{"formula": "zinc- and zirconium-codoped wurtzite GaN, with 4.17% and 4.17% of cation sites occupied, respectively", "case": "zero stress, one Ga44Zn2Zr2N48 special quasirandom structure (SQS)", "xc": "HSE06 on r2SCAN+rVV10 geometries", "remark": "this method missed its lab check", "computed electronic band gap (counting any defect levels) [eV]": 3.1}